| formula | space group | theory | remark | energy of formation [eV/atom] |
|---|---|---|---|---|
| Mg2CdO3 | Immm, orthorhombic | OFR2 | - | -2.16 |
| Zn3In2Te2 | R-3m, rhombohedral | HSE06 hybrid DFT | doubtful: it includes the strain energy of another functional's geometry | 0.03 |
| ordered In0.25Ga0.75P0.5Sb0.5 | P-4m2, tetragonal | DFT-LDA | - | -0.16 |
| Mg3SSe2 | Immm, orthorhombic | r2SCAN meta-GGA | - | -1.52 |
| Sn2TeS6 | P-31m | PBEsol+D3(BJ) | - | -0.43 |
| SrGaAlTe4 | P4/nbm | r²SCAN+D3(BJ)-ATM | - | -0.94 |
| CdPtAgAu5 | Immm, orthorhombic | HSE06 hybrid DFT | - | -0.08 |
| SrIr2In2 | I4/mmm, tetragonal | BLYP | - | -0.41 |